Ta2Co3Si (P63/mmc), Sb substituting for Si, 1 in 6
functional: r2SCAN
substitution energy E$_{sub}$: 2.16 eV

Cr2Rh (Fd-3m), Ni substituting for Cr, 1 in 16
functional: r2SCAN
substitution energy E$_{sub}$: 0.20 eV

In$_2$AuNi$_2$ (P3m1), $\mathrm{Pd_{Au}}$ (6-fold site), 1/6 substitution
functional: PET-OMat-S (machine-learned potential)
substitution energy E$_{sub}$: 0.07 eV

Al$_8$Hf$_3$Sc (P3m1), $\mathrm{Pb_{Al}}$ (site 3 of 4), 1/24 substitution
functional: LDA
remark: doubtful: it includes the strain energy of another functional's geometry
substitution energy E$_{sub}$: 1.86 eV

indium sulfide (In$_2$S$_3$) (R$\bar{3}$c), $\mathrm{Bi_{S}}$, 1/18 substitution
functional: PBEsol
remark: doubtful
substitution energy E$_{sub}$: 2.47 eV

Ga$_2$In$_3$P$_2$As$_3$ (Cm), $\mathrm{Se_{P}}$ (next to 2 Ga and 2 In), 1/6 substitution
functional: HSE06
remark: doubtful: it includes the strain energy of another functional's geometry
substitution energy E$_{sub}$: 0.44 eV

brownmillerite-type dicalcium aluminate, $\mathrm{Ta_{Al}}$ (4-fold site), 1/8 substitution
functional: PET-OMat-S (machine-learned potential)
substitution energy E$_{sub}$: 3.68 eV

SnGe$_5$Te$_6$ (Pm), $\mathrm{Al_{Ge}}$ (site 3 of 3), 1/10 substitution
functional: PET-MAD-S 1.6 (machine-learned potential)
substitution energy E$_{sub}$: -0.44 eV

gupeiite (triiron silicide), $\mathrm{Au_{Si}}$, 1/8 substitution
functional: HSE06
remark: doubtful: it includes the strain energy of another functional's geometry
substitution energy E$_{sub}$: 0.83 eV

indium (In) (I4/mmm), $\mathrm{Nb_{In}}$, 1/32 substitution
functional: PBEsol
remark: doubtful
substitution energy E$_{sub}$: 1.13 eV

zinc-blende GaN (F-43m), F substituting for N, 1 in 16
functional: WC
remark: doubtful: it includes the strain energy of another functional's geometry
substitution energy E$_{sub}$: 0.08 eV

β-Si3N4 (P63/m), Ir substituting for Si, 1 in 18
functional: PBEsol
substitution energy E$_{sub}$: 7.55 eV

La4Ge3 (I-43d), Si substituting for Ge, 1 in 12
functional: SevenNet-0 (machine-learned potential)
substitution energy E$_{sub}$: 0.42 eV

GaRhV$_6$ (Pm$\bar{3}$), $\mathrm{Au_{Rh}}$, 1/4 substitution
functional: TM
remark: doubtful: it includes the strain energy of another functional's geometry
substitution energy E$_{sub}$: 1.12 eV

full-Heusler SnCo$_2$Mn, $\mathrm{As_{Co}}$, 1/16 substitution
functional: SevenNet-l3i5 (machine-learned potential)
substitution energy E$_{sub}$: 2.14 eV

B2 CoTi, $\mathrm{Sb_{Ti}}$, 1/16 substitution
functional: r2SCAN
substitution energy E$_{sub}$: 0.37 eV